Simulation summary

| compound | space group | case | theory | remark | result |
|---|---|---|---|---|---|
| Dy$_{2}$Pd$_{2}$Pb | No. 127 | neutral Pd-site vacancy, Pd-rich | r2SCAN | - | formation energy before relaxation 1.69 eV; change in total magnetic moment excluding 4f moments 0.0 Bohr magnetons |
| Ca$_{3}$Ge$_{2}$As$_{4}$ | No. 14 | O-on-As substitution, site 4e at 0.0 0.56 0.75, in the growth that favours it most | r2SCAN with HSE06 band edges | - | formation energy at the VBM for charge state +1 1.27 eV; formation energy at the VBM for charge state -1 2.36 eV |
| Sn2SeS3 | P-1 | - | r2SCAN+rVV10 | - | shortest Sn–S bond length 2.57 Å; shortest Sn–Se bond length 2.68 Å |
| rutile HfO2 | P42/mnm | C on O's site | r2SCAN with HSE06 band edges | further charges may be stable | unpaired electron number in the q = +4 state 0.00; unpaired electron number in the q = 0 state 2; unpaired electron number in the q = -1 state 1; unpaired electron number in the q = -2 state 0.00 |
| Ag2CdZn3Ga2S8 | P1 | (001) surface, ending in AgGaS2 over S, from the bulk band edges | HSE06 | - | electron affinity χ 3.90 eV |
| Mg$_{6}$TiO$_{8}$ | No. 225 | H interstitial defect, in the growth that favours it most | r2SCAN with HSE06 band edges | - | formation energy at the VBM for charge state +1 -2.31 eV; formation energy at the VBM for charge state 0 2.29 eV; formation energy at the VBM for charge state -1 8.23 eV |
| ordered Hf$_{0.5}$Ti$_{0.5}$As | No. 186 | (0001)-oriented surface, top layer half a plane of Ti, then As | r2SCAN | - | mean surface energy γ 2.03 J m⁻²; average isotropic surface stress (positive = tensile) -0.6 N/m |
| barium tetratitanate | No. 59 | (011)-oriented surface, top layer BaO, then O, from the bulk band edges | HSE06 | - | electron affinity χ 2.16 eV |
| SiAs$_{4}$Se$_{8}$ | No. 216 | P-on-Si substitution, in the growth that favours it most | r2SCAN+rVV10 with HSE06 band edges | - | formation energy at the VBM for charge state +1 -0.54 eV; formation energy at the VBM for charge state 0 0.47 eV; formation energy at the VBM for charge state -1 0.54 eV |
| LaRhS$_{3}$ | No. 62 | (100)-oriented surface, top layer half a plane of S, then La, from the bulk band edges | HSE06 | - | electron affinity χ 4.44 eV |
| diamond (carbon) | - | substitutional Sn adjacent to a H interstitial defect | HSE06 | - | binding energy (isolated defects minus complex) for (Sn$_\text{C}$-H$_\text{i}$)$^{1+}$ from Sn$_\text{C}^{0}$ + H$_\text{i}^{1+}$ 1.05 eV; binding energy (isolated defects minus complex) for (Sn$_\text{C}$-H$_\text{i}$)$^{0}$ from Sn$_\text{C}^{0}$ + H$_\text{i}^{0}$ -0.25 eV; binding energy (isolated defects minus complex) for (Sn$_\text{C}$-H$_\text{i}$)$^{1-}$ from Sn$_\text{C}^{0}$ + H$_\text{i}^{1-}$ -0.10 eV |
| β-NaFeO2-type magnesium tin nitride | - | Sb-on-Sn substitution | DD-RSH-CAM | - | (1+/0) level relative to the valence band maximum 2.68 eV; (1+/0) level's depth below the conduction band minimum 0.03 eV |
| double perovskite Ba2MgWO6 | Fm-3m | (100) surface, ending in MgWO4 over O, from the bulk band edges | r2SCAN | - | ionisation energy 6.60 eV |
| PbSe$_{0.257}$Po$_{0.743}$ | No. 225 | randomly mixed alloy | HSE06 | - | theoretical E$_{gap}$ 0.77 eV |
| NaGdSe$_{2}$ | No. 166 | (10$\bar{1}$1)-oriented surface, top layer half a plane of Na, then Se, from the bulk band edges | HSE06 | - | ionisation energy 5.45 eV |
| LiYbAs | Pnma | (101) surface, ending in Li over As | r2SCAN | - | vertical relaxation of surface lithium (negative towards the centre of the slab) -0.02 Å |
| LiLa$_{2}$IrO$_{6}$ | No. 14 | (001)-oriented surface, top layer La$_{2}$O$_{2}$, then 2 O and, on the other side, top layer 2 O, then LiIr | r2SCAN | - | mean surface energy γ 1.45 J m⁻²; average isotropic surface stress (positive = tensile) 1.4 N/m |
| stannite CFTS | - | (001)-oriented surface, top layer half a plane of Cu, then 2 S | r2SCAN | - | surface energy 0.42 J m⁻² |
| pyrochlore indium germanate | - | In-on-Ge antisite | r2SCAN with HSE06 band edges | further charges may be stable | unpaired electron number in the q = +1 state 0.00; unpaired electron number in the q = 0 state 1; unpaired electron number in the q = -1 state 0.00 |
| MgCr$_{2}$Se$_{4}$ | No. 227 | (100)-oriented surface, top layer half a plane of Mg, then 2 Se, from the bulk band edges | HSE06 | - | ionisation energy 5.98 eV |
| LaIrIn4 | Cmcm | (010) surface, ending in half a plane of In over In | r2SCAN | - | vertical relaxation of surface indium (negative towards the centre of the slab) -0.24 Å |
| tin(IV) iodate | No. 2 | Ga-on-Sn substitution | r2SCAN+rVV10 with HSE06 band edges | - | unpaired electron number in the q = +2 state 1; unpaired electron number in the q = +1 state 0.00; unpaired electron number in the q = 0 state 1; unpaired electron number in the q = -1 state 0.00 |
| ordered CdTe$_{0.75}$Se$_{0.25}$ | No. 215 | (210)-oriented surface, top layer half a plane of TeSe, then Cd | r2SCAN+rVV10 | - | vertical relaxation of surface tellurium (negative towards the centre of the slab) 0.27 Å; vertical relaxation of surface selenium (negative towards the centre of the slab) -0.07 Å |
| rutile tin dioxide | No. 136 | O-site vacancy adjacent to a Sn-site vacancy | r2SCAN | v_O–v_Sn can rearrange into a lower defect | lowest obtained energy ΔE$_{min}$ at 3.61 Å defect spacing and charge -2, measured from the closest-pair configuration 2.13 eV; lowest obtained energy ΔE$_{min}$ at 3.81 Å defect spacing and charge -2, measured from the closest-pair configuration 1.96 eV; lowest obtained energy ΔE$_{min}$ at 4.26 Å defect spacing and charge -2, measured from the closest-pair configuration 2.31 eV; lowest obtained energy ΔE$_{min}$ at 4.67 Å defect spacing and charge -2, measured from the closest-pair configuration 1.41 eV |